## potassium magnesium arsenide KMg<sub>4</sub>As<sub>3</sub> (space group #166)
r2SCAN+rVV10 results
atomic volume: 24.8 Å³/atom

## barium bismuth bromide Ba<sub>3</sub>BiBr<sub>3</sub> (space group #221)
HSE06 hybrid DFT results
calculated VBM–CBM gap: 1.48 eV